First-principles data

Calculations on Au on Si's site next to interstitial Cr in diamond cubic Si (Fd-3m) (net spin 3 μB at charge 0 and 4 μB at charge -1) with DFT (r2SCAN) (remark: one charge would lose its carrier to a band; such values missed their lab check) yield an energy released on relaxing charge state 0 from the equilibrium geometry of charge state -1 to its own of 0.08 eV, a HR factor, q = 0, starting at the q = -1 geometry of 5.0, an effective vibrational quantum ħΩ at charge 0 along the generalized coordinate Q between charge states 0 and -1 of 16 meV, an energy released on relaxing charge state -1 from the equilibrium geometry of charge state 0 to its own of 0.05 eV, a HR factor, q = -1, starting at the q = 0 geometry of 3.3 and an effective vibrational quantum ħΩ at charge -1 along the generalized coordinate Q between charge states 0 and -1 of 15 meV. Calculations on N on O's site next to a vacancy of In in bixbyite In2O3 (Ia-3) (on the In site with 6 O neighbours at a mean 2.19 Å, net spin 0 μB at charge +2 and 1 μB at charge +1) with hybrid DFT (HSE06) (remark: it has rearranged away from the named sites; one charge is never the lowest (negative U); from an extrapolated curve; such values missed their lab check) yield an energy released on relaxing charge state +1 from the equilibrium geometry of charge state +2 to its own of 1.48 eV and a HR factor, q = +1, starting at the q = +2 geometry of 37. Calculations on the point defect O_i in AlN (net spin moment: 0 μB for charge 0, 1 μB for charge -1) with DD-r2SCAN (remark: one charge is never the lowest (negative U); from an extrapolated curve; such values missed their lab check) yield an energy released on relaxing charge state -1 from the equilibrium geometry of charge state 0 to its own of 4.82 eV. Calculations on the (Vac_Ga + N_O) complex in β-Ga2O3 (C2/m, monoclinic) (with the Ga site 4-coordinated by O (⟨d⟩ = 1.84 Å) and the O site 3-coordinated by Ga (⟨d⟩ = 1.87 Å), net spin moment 0 μ_B at q = +2, 1 μ_B at q = +1) with hybrid DFT (HSE06) (remark: one charge is never the lowest (negative U); the same atoms are lower as another defect; it has rearranged away from the named sites; such values missed their lab check) yield an energy released on relaxing charge state +2 from the equilibrium geometry of charge state +1 to its own of 1.65 eV, a HR factor, q = +2, starting at the q = +1 geometry of 40, an effective vibrational quantum ħΩ at charge +2 along the generalized coordinate Q between charge states +2 and +1 of 37 meV, an energy released on relaxing charge state +1 from the equilibrium geometry of charge state +2 to its own of 1.60 eV, a HR factor, q = +1, starting at the q = +2 geometry of 37 and an effective vibrational quantum ħΩ at charge +1 along the generalized coordinate Q between charge states +2 and +1 of 39 meV. Calculations on the point defect S_O in ordered Hf0.5Zr0.5O2 (Pc, monoclinic) (O position, neighbour shell 1 Hf + 2 Zr averaging 2.11 Å, spin moment 0 μB at q = 0, 1 μB at q = -1, metastable at q = 0) with HISS (remark: from an extrapolated curve; such values missed their lab check) yield an energy released on relaxing charge state -1 from the equilibrium geometry of charge state 0 to its own of 0.71 eV and a HR factor, q = -1, starting at the q = 0 geometry of 15. Calculations on the point defect Nb_Mg in MgO (net spin moment: 2 μB for charge +1, 3 μB for charge 0) with hybrid DFT (HSE06) (remark: such values missed their lab check) yield an energy released on relaxing charge state +1 from the equilibrium geometry of charge state 0 to its own of 1.23 eV, a HR factor, q = +1, starting at the q = 0 geometry of 15, an effective vibrational quantum ħΩ at charge +1 along the generalized coordinate Q between charge states +1 and 0 of 78 meV, an energy released on relaxing charge state 0 from the equilibrium geometry of charge state +1 to its own of 1.26 eV, a HR factor, q = 0, starting at the q = +1 geometry of 16 and an effective vibrational quantum ħΩ at charge 0 along the generalized coordinate Q between charge states +1 and 0 of 77 meV. With HISS, we obtain for Ti on Y's site in cubic Y2O3 (Ia-3) (on the Y site with 6 O neighbours at a mean 2.28 Å, net spin 1 μB at charge +2 and 0 μB at charge +1, in a metastable form at charge +1) (remark: from an extrapolated curve; such values missed their lab check) an energy released on relaxing charge state +2 from the equilibrium geometry of charge state +1 to its own of 1.63 eV and a HR factor, q = +2, starting at the q = +1 geometry of 47. With DFT (r2SCAN), we obtain for the point defect As_O in monoclinic ZrO2 (on O bonded to 3 Zr at 2.09 Å on average, magnetization 1 μB per cell at charge +2 and 0 μB per cell at charge +1) (remark: it has rearranged away from the named sites; one charge is never the lowest (negative U); such values missed their lab check) an energy released on relaxing charge state +2 from the equilibrium geometry of charge state +1 to its own of 0.97 eV, a HR factor, q = +2, starting at the q = +1 geometry of 25, an effective vibrational quantum ħΩ at charge +2 along the generalized coordinate Q between charge states +2 and +1 of 32 meV, an energy released on relaxing charge state +1 from the equilibrium geometry of charge state +2 to its own of 0.82 eV, a HR factor, q = +1, starting at the q = +2 geometry of 28 and an effective vibrational quantum ħΩ at charge +1 along the generalized coordinate Q between charge states +2 and +1 of 23 meV. Calculations on the (P_Si + P_C) complex in 4H-SiC (at the h site of C and the k site of Si, spin moment 0 μB in charge state +2 and 1 μB in charge state +1) with DFT (r2SCAN) (remark: one charge is never the lowest (negative U); the pair isn't bound at some charges; such values missed their lab check) yield an energy released on relaxing charge state +2 from the equilibrium geometry of charge state +1 to its own of 0.70 eV, a HR factor, q = +2, starting at the q = +1 geometry of 12, an effective vibrational quantum ħΩ at charge +2 along the generalized coordinate Q between charge states +2 and +1 of 53 meV, an effective vibrational quantum ħΩ at charge +1 along the generalized coordinate Q between charge states +2 and +1 of 41 meV and an emission FWHM at 0 K for hole capture in charge state +1 of 0.51 eV. With hybrid DFT (HSE06), we obtain for Au on Ti's site in tetragonal SrTiO3 (I4/mcm) (net spin 0 μB at charge -1 and 1 μB at charge -2) (remark: one charge is never the lowest (negative U); depends on the cell's size; may include a distortion of the host itself; such values missed their lab check) an energy released on relaxing charge state -1 from the equilibrium geometry of charge state -2 to its own of 1.24 eV, a HR factor, q = -1, starting at the q = -2 geometry of 23, an effective vibrational quantum ħΩ at charge -1 along the generalized coordinate Q between charge states -1 and -2 of 48 meV, an energy released on relaxing charge state -2 from the equilibrium geometry of charge state -1 to its own of 1.27 eV, a HR factor, q = -2, starting at the q = -1 geometry of 24 and an effective vibrational quantum ħΩ at charge -2 along the generalized coordinate Q between charge states -1 and -2 of 47 meV. With DFT (r2SCAN), we obtain for Be on Ga's site next to a vacancy of Ga in wurtzite GaN (P63mc) (net spin 2 μB at charge +2 and 1 μB at charge +1) (remark: the same atoms are lower as another defect; from an extrapolated curve; such values missed their lab check) an energy released on relaxing charge state +2 from the equilibrium geometry of charge state +1 to its own of 0.58 eV and a HR factor, q = +2, starting at the q = +1 geometry of 15. Calculations on the (Vac_O + N_O) complex in m-HfO2 (4-fold Hf-coordinated O site (mean distance 2.20 Å) and 3-fold Hf-coordinated O site (mean distance 2.08 Å), total magnetic moment 1 μB for q = +2 and 0 μB for q = +1, metastable configuration for q = +2) with HISS (remark: one charge is never the lowest (negative U); such values missed their lab check) yield an energy released on relaxing charge state +2 from the equilibrium geometry of charge state +1 to its own of 1.29 eV, a HR factor, q = +2, starting at the q = +1 geometry of 45, an effective vibrational quantum ħΩ at charge +2 along the generalized coordinate Q between charge states +2 and +1 of 24 meV, an energy released on relaxing charge state +1 from the equilibrium geometry of charge state +2 to its own of 1.41 eV, a HR factor, q = +1, starting at the q = +2 geometry of 45 and an effective vibrational quantum ħΩ at charge +1 along the generalized coordinate Q between charge states +2 and +1 of 27 meV. With DD-r2SCAN, we obtain for the (F_i + F_i) complex in InGaZnO4 (P2/m, monoclinic) (ordered-cation model, N↑ − N↓ equivalent to 0 μB at q = 0 and 1 μB at q = -1, q = 0 not in its lowest-energy configuration but a metastable one) (remark: a lower electronic state was found; it has rearranged away from the named sites; one charge is never the lowest (negative U); such values missed their lab check) an energy released on relaxing charge state 0 from the equilibrium geometry of charge state -1 to its own of 2.56 eV. Calculations on interstitial W in alpha-Al2O3 (R-3c) (net spin 0 μB at charge +6 and 1 μB at charge +5, in a metastable form at charge +5) with DD-r2SCAN (remark: the same atoms are lower as another defect; one charge is never the lowest (negative U); an unsure charge correction; such values missed their lab check) yield an energy released on relaxing charge state +6 from the equilibrium geometry of charge state +5 to its own of 1.24 eV, a HR factor, q = +6, starting at the q = +5 geometry of 15, an effective vibrational quantum ħΩ at charge +6 along the generalized coordinate Q between charge states +6 and +5 of 76 meV, an energy released on relaxing charge state +5 from the equilibrium geometry of charge state +6 to its own of 1.26 eV, a HR factor, q = +5, starting at the q = +6 geometry of 15 and an effective vibrational quantum ħΩ at charge +5 along the generalized coordinate Q between charge states +6 and +5 of 76 meV. With HISS, we obtain for the (Vac_O + C_Si) complex in α-quartz SiO2 (P3_221, trigonal) (total magnetic moment 0 μB for q = +2 and 1 μB for q = +1, metastable configuration at q = +2) (remark: one charge is never the lowest (negative U); such values missed their lab check) an energy released on relaxing charge state +2 from the equilibrium geometry of charge state +1 to its own of 2.43 eV and an energy released on relaxing charge state +1 from the equilibrium geometry of charge state +2 to its own of 3.05 eV. Calculations on the (Vac_As + S_As) complex in GaAs (net spin moment: 0 μB for charge 0, 1 μB for charge -1) with hybrid DFT (HSE06) (remark: the same atoms are lower as another defect; it has rearranged away from the named sites; such values missed their lab check) yield an energy released on relaxing charge state 0 from the equilibrium geometry of charge state -1 to its own of 0.56 eV and an energy released on relaxing charge state -1 from the equilibrium geometry of charge state 0 to its own of 0.71 eV.